Crystal	Space group	Method	Energy of mixing from TiAuAl and TiAuIn in the P63/mmc structure [meV/atom]
ordered TiAuAl0.5In0.5	Amm2, no. 38	r²SCAN+D3(BJ)+SOC	26.98